monoclinic HfO2 (space group P21/c), Pb on Hf's site, charge -1, spin 1/2, about C1 symmetry by r²SCAN on HSE06 geometries (remark: this charge is never the stable one) => net spin on all the Hf atoms 0.04 electrons, net spin on all the O atoms 0.63 electrons, net spin on all the Pb atoms 0.32 electrons